Crystal	System	Method	Remark	Result
(101) surface of α-cristobalite SiO2 with 4.9 Q³ silanols per nm²	reaction O-AlEt(OH)* + H2O → O-Al(OH)2* + C2H6 (co-reactant's ligand exchange; following O-H* + AlEt3 → O-AlEt2* + C2H6 and then O-AlEt2* + H2O → O-AlEt(OH)* + C2H6; the grafted Al is bonded to one O and one OH of the surface), 1.63 nm² cell	HSE06-D3(BJ)//r²SCAN+rVV10 with a ωB97M-V cluster correction	not checked against measurements; includes a rearrangement of the surface	adsorption energy before reaction (negative if bound) -1.06 eV
Si(110), with one H on each top Si atom	etch step (*Si)(*SiH)2Si• + CH3Cl(g) → (*Si)(*SiH)2SiCl + CH3(g) (the dangling bond taking Cl from CH3Cl), 1.25 nm² cell	RPBE//r²SCAN+rVV10	not checked against measurements	adsorption energy before reaction (negative if bound) 0.11 eV; reaction energy (from the separated reactants to the separated products) -0.16 eV; reaction energy (from the separated reactants to the adsorbed products, before desorption) -0.11 eV; desorption energy of the gaseous product -0.06 eV
a-Si3N4 surface at coverages of 4.3 nm⁻² for NH2 and 4.3 nm⁻² for NH	etch step (*N)2(*NH)Si(NH2) + HF(g) → (*N)(*NH)SiF(NH2) + *NH (HF breaking the Si-N back bond (to *N), with a neighbouring group of the surface as the proton's relay), at the Si that starts bonded to N at 1.71, N at 1.71, N at 1.81 and N at 1.85 Å, whose 1.85 Å bond breaks, 1.16 nm² cell	rev-vdW-DF2//r²SCAN+rVV10	not checked against measurements; a proton is already shared or passed in the adsorbed state; one patch of a glass that a learned potential made; one site of one small amorphous model; the surface is metastable, as it has a lower form	adsorption energy before reaction (negative if bound) -0.92 eV
clean InP(110)	reaction WF6 → WF5* + F* (dissociative adsorption), 1.47 nm² cell	r²SCAN+rVV10	not checked against measurements	adsorption energy before reaction (negative if bound) -0.86 eV; reaction energy (from the separated reactants to the product) -0.47 eV
H-terminated Ge(110) (one H per surface Ge atom)	etch step (*Ge)(*GeH)2GeH + N2O(g) → (*Ge)(*GeH)GeH-O-*GeH + N2(g) (N2O inserting O into the Ge-Ge chain bond), 1.36 nm² cell	rev-vdW-DF2//r²SCAN+rVV10	not checked against measurements	adsorption energy before reaction (negative if bound) -0.14 eV; reaction energy (from the separated reactants to the separated products) -2.09 eV
amorphous InGaZnO4 with 6.9 OH per nm²	reaction OH* + H2S → SH* + H2O (surface group's replacement), 1.16 nm² cell	RPBE//r²SCAN+rVV10	not checked against measurements; one patch of a glass that a learned potential made	adsorption energy before reaction (negative if bound) 0.24 eV; reaction energy (from the separated reactants to the separated products, at the best site found) -0.44 eV
Si0.5Ge0.5(100)-(2×1), with one Cl on each dimer atom	etch step (*Ge)SiCl3 + H(g) → *Ge• + SiHCl3(g) (H• breaking the last Si-Ge back bond, from the Si side; once the site has reacted with 2 Cl2), at a site with one Si that starts bonded to Cl at 2.07, Cl at 2.07, Cl at 2.08, Cl at 2.69 and Ge at 2.55 Å, whose 2.55 Å bond breaks, 1.22 nm² cell	rev-vdW-DF2//r²SCAN+rVV10	not checked against measurements; includes the strain of a crowded layer; one random arrangement of the alloy	adsorption energy before reaction (negative if bound) -0.07 eV; reaction energy (from the separated reactants to the separated products, at the best site found) -3.51 eV
α-Al2O3(0001) hydroxylated to 15.3 bridging OH/nm²	reaction O-H* + Ti(OMe)4 → O-Ti(OMe)3* + MeOH (first ligand exchange), 1.37 nm² cell	r²SCAN+rVV10	not checked against measurements	adsorption energy before reaction (negative if bound) -1.43 eV; reaction energy (from the separated reactants to the separated products) -0.80 eV; reaction energy (from the separated reactants to the separated products, at the best site found) -1.17 eV; reaction energy (from the separated reactants to the adsorbed products, before desorption) -1.62 eV; desorption energy of the gaseous product 0.82 eV
clean (001)-oriented slab of monoclinic HfO2	etch step Br2(g) → Br (on 1 Hf and 1 O) + Br (on 2 Hf), with the surface's Hf-O formed, and Hf-O parted (Br2 breaking its Br-Br bond), 1.06 nm² cell	ωB97M-V//r²SCAN+rVV10	not checked against measurements; the surface is metastable, as it has a lower form	adsorption energy before reaction (negative if bound) -1.16 eV; reaction energy (from the separated reactants to the product) -1.54 eV
bare anatase TiO2(101)	reaction AlMe2(OiPr) → AlMe(OiPr)* + Me* (dissociative adsorption), 1.16 nm² cell	rev-vdW-DF2//r²SCAN+rVV10	not checked against measurements	adsorption energy before reaction (negative if bound) -2.34 eV; reaction energy (from the separated reactants to the product) -2.47 eV; reaction energy (from the separated reactants to the product, at the best site found) -2.59 eV
(01-12) surface of InF3	ligand transfer F* + GaCl3 → Cl* + GaFCl2, which hands Cl to a top In atom (originally bonded to 6 F), 1.17 nm² cell	ωB97M-V//r²SCAN+rVV10	not checked against measurements	adsorption energy before reaction (negative if bound) -1.71 eV; reaction energy (from the separated reactants to the separated products) 0.03 eV; reaction energy (from the separated reactants to the adsorbed products, before desorption) -1.11 eV; desorption energy of the gaseous product 1.14 eV